Task: estimate the r2SCAN result for an O atom (bonded to 1 In, 1 Ga and 2 Zn; 3.61 Å from the defect) at interstitial H (charge +1; as a hydroxyl; nearest metals Ga at 2.5 Å, Ga at 2.6 Å, Ga at 2.7 Å, In at 2.8 Å and Zn at 2.8 Å) in InGaZnO4 (amorphous, quench rate = 270 K/ps) (remark: not checked against measurements; a learned potential made the glass; without the cell's charged background, about 0.2 eV higher per unit of positive charge; with the core hole its sign may differ).
Answer: initial-state O 1s binding-energy shift (relative to its element's mean in the defect-free film) 0.34 eV and initial-state O 1s binding-energy shift (relative to the same atom without the defect) 0.25 eV

Task: estimate the r2SCAN result for an O atom (bonded to 2 In, 1 Ga and 1 Zn; 3.78 Å from the defect) at an O vacancy holding two H (charge +2; as one H on metal and a hydroxyl; the missing O was bonded to 1 In, 1 Ga and 2 Zn; nearest metals Zn at 1.8 Å, Zn at 2.0 Å, Ga at 2.2 Å, In at 2.9 Å and Zn at 3.3 Å) in amorphous indium gallium zinc oxide with an atomic ratio of In:Ga:Zn = 2:1:2 (remark: not checked against measurements; a learned potential made the glass; without the cell's charged background, about 0.2 eV higher per unit of positive charge; with the core hole its sign may differ).
Answer: initial-state O 1s binding-energy shift (relative to its element's mean in the defect-free film) 0.38 eV and initial-state O 1s binding-energy shift (relative to the same atom without the defect) 0.00 eV

Task: estimate the r2SCAN result for an O atom (bonded to 2 In, 1 Ga and 1 Zn; 2.69 Å from the defect) at interstitial H (charge -1; as H on metal; nearest metals Zn at 1.7 Å, In at 2.0 Å, In at 3.0 Å, Zn at 3.1 Å and In at 3.5 Å) in amorphous indium gallium zinc oxide with an atomic ratio of In:Ga:Zn = 5:1:3 (remark: not checked against measurements; a learned potential made the glass; usually not the lowest form at this charge; without the cell's charged background, about 0.2 eV higher per unit of positive charge; with the core hole its sign may differ).
Answer: initial-state O 1s binding-energy shift (relative to its element's mean in the defect-free film) 0.31 eV and initial-state O 1s binding-energy shift (relative to the same atom without the defect) -0.30 eV

Task: estimate the r2SCAN result for an O atom (bonded to 1 In and 2 Ga; 3.91 Å from the defect) at an O vacancy holding two H (charge +2; as one H on metal and a hydroxyl; the missing O was bonded to 4 Ga; nearest metals Ga at 1.8 Å, Ga at 2.0 Å, Ga at 2.2 Å, Ga at 2.2 Å and Ga at 3.3 Å) in amorphous indium gallium oxide with an atomic In:Ga ratio of 1:2 (remark: not checked against measurements; a learned potential made the glass; without the cell's charged background, about 0.2 eV higher per unit of positive charge; with the core hole its sign may differ).
Answer: initial-state O 1s binding-energy shift (relative to its element's mean in the defect-free film) 0.27 eV and initial-state O 1s binding-energy shift (relative to the same atom without the defect) 0.34 eV

Task: estimate the r2SCAN result for an O atom (bonded to 1 In, 1 Ga and 1 Zn; 1.54 Å from the defect) at interstitial H (charge +1; as a hydroxyl; nearest metals Zn at 2.2 Å, Zn at 2.4 Å, Zn at 2.4 Å, Ga at 2.6 Å and Zn at 2.8 Å) in amorphous indium gallium zinc oxide with an atomic ratio of In:Ga:Zn = 1:3:6 (remark: not checked against measurements; a learned potential made the glass; includes a lasting rearrangement of the glass; without the cell's charged background, about 0.2 eV higher per unit of positive charge; with the core hole its sign may differ).
Answer: initial-state O 1s binding-energy shift (relative to its element's mean in the defect-free film) 0.02 eV and initial-state O 1s binding-energy shift (relative to the same atom without the defect) 0.24 eV

Q: What does r2SCAN give for an O atom (of a hydroxyl; neighbours Ga at 2.01 Å (which has 5 O), Ga at 2.10 Å (5 O), Ga at 2.17 Å (5 O); H at 0.969 Å; 0.97 Å from the defect) at an O vacancy holding two H (charge +2; as one H on metal and a hydroxyl; the missing O was bonded to 1 In and 2 Ga; nearest metals Ga at 2.0 Å, In at 2.0 Å, Ga at 2.5 Å, Zn at 3.5 Å and Ga at 3.5 Å) in amorphous indium gallium zinc oxide with an atomic ratio of In:Ga:Zn = 2:3:1 (remark: not checked against measurements; a learned potential made the glass; without the cell's charged background, about 0.2 eV higher per unit of positive charge; with the core hole its sign may differ)?
A: The initial-state O 1s binding-energy shift (relative to its element's mean in the defect-free film) is 0.57 eV and the initial-state O 1s binding-energy shift (relative to the same atom without the defect) is 1.41 eV.

Q: What does r2SCAN give for an O atom (bonded to 1 Ga and 3 Zn; 2.84 Å from the defect) at an O vacancy holding two H (charge 0; as two H on metals; the missing O was bonded to 2 Ga and 1 Zn; nearest metals Ga at 1.7 Å, Zn at 1.9 Å, Ga at 2.9 Å, Zn at 3.4 Å and Zn at 3.6 Å) in amorphous gallium zinc oxide with an atomic Ga:Zn ratio of 1:5 (remark: not checked against measurements; a learned potential made the glass; includes a lasting rearrangement of the glass; with the core hole its sign may differ)?
A: The initial-state O 1s binding-energy shift (relative to its element's mean in the defect-free film) is -0.20 eV and the initial-state O 1s binding-energy shift (relative to the same atom without the defect) is -0.25 eV.

Task: estimate the r2SCAN result for an O atom (bonded to 4 In; 3.23 Å from the defect) at an O vacancy (charge +2; the missing O was bonded to 4 In; nearest metals In at 2.1 Å, In at 2.2 Å, In at 2.3 Å, In at 2.7 Å and In at 3.5 Å) in a-In2O3 (remark: not checked against measurements; a learned potential made the glass; the structure isn't a minimum in HSE06; includes a lasting rearrangement of the glass; without the cell's charged background, about 0.2 eV higher per unit of positive charge; with the core hole its sign may differ).
Answer: initial-state O 1s binding-energy shift (relative to its element's mean in the defect-free film) 0.13 eV and initial-state O 1s binding-energy shift (relative to the same atom without the defect) -0.08 eV

Task: estimate the r2SCAN result for an O atom (bonded to 3 Ga; to 4 Ga without the defect; 3.35 Å from the defect) at interstitial H (charge +1; as a hydroxyl; nearest metals Ga at 2.5 Å, Ga at 2.6 Å, Ga at 2.6 Å, Ga at 3.2 Å and Ga at 3.3 Å) in a-Ga2O3 (remark: not checked against measurements; a learned potential made the glass; without the cell's charged background, about 0.2 eV higher per unit of positive charge; with the core hole its sign may differ).
Answer: initial-state O 1s binding-energy shift (relative to its element's mean in the defect-free film) -0.16 eV and initial-state O 1s binding-energy shift (relative to the same atom without the defect) -0.11 eV

Task: estimate the r2SCAN result for an O atom (bonded to 1 In and 3 Zn; 3.64 Å from the defect) at interstitial H (charge -1; as H on metal; nearest metals Zn at 1.7 Å, Zn at 1.7 Å, Zn at 1.8 Å, In at 2.9 Å and Zn at 3.3 Å) in amorphous indium gallium zinc oxide with an atomic ratio of In:Ga:Zn = 5:1:6 (remark: not checked against measurements; a learned potential made the glass; usually not the lowest form at this charge; includes a lasting rearrangement of the glass; without the cell's charged background, about 0.2 eV higher per unit of positive charge; with the core hole its sign may differ).
Answer: initial-state O 1s binding-energy shift (relative to its element's mean in the defect-free film) -0.15 eV and initial-state O 1s binding-energy shift (relative to the same atom without the defect) -0.02 eV

Task: estimate the r2SCAN result for an O atom (bonded to 1 In and 3 Ga; to 1 In and 2 Ga without the defect; 2.47 Å from the defect) at interstitial H (charge -1; as H on metal; nearest metals Zn at 1.7 Å, Ga at 1.9 Å, Zn at 2.6 Å, Ga at 2.9 Å and In at 3.0 Å) in amorphous In-Ga-Zn oxide (In:Ga:Zn = 1:2:1) (remark: not checked against measurements; a learned potential made the glass; usually not the lowest form at this charge; includes a lasting rearrangement of the glass; without the cell's charged background, about 0.2 eV higher per unit of positive charge; with the core hole its sign may differ).
Answer: initial-state O 1s binding-energy shift (relative to its element's mean in the defect-free film) -0.44 eV and initial-state O 1s binding-energy shift (relative to the same atom without the defect) -0.02 eV

Task: estimate the r2SCAN result for an O atom (bonded to 2 In and 1 Ga; 2.91 Å from the defect) at an O vacancy holding one H (charge -1; as H on metal; the missing O was bonded to 2 In and 2 Ga; nearest metals In at 1.5 Å, Zn at 1.7 Å, In at 2.3 Å, Ga at 2.8 Å and Ga at 3.7 Å) in amorphous indium gallium zinc oxide with an atomic ratio of In:Ga:Zn = 4:2:3 (remark: not checked against measurements; a learned potential made the glass; metals trap two of the electrons, and in HSE06 such forms are almost never as stable as charge +1; without the cell's charged background, about 0.2 eV higher per unit of positive charge; with the core hole its sign may differ).
Answer: initial-state O 1s binding-energy shift (relative to its element's mean in the defect-free film) -0.29 eV and initial-state O 1s binding-energy shift (relative to the same atom without the defect) 0.15 eV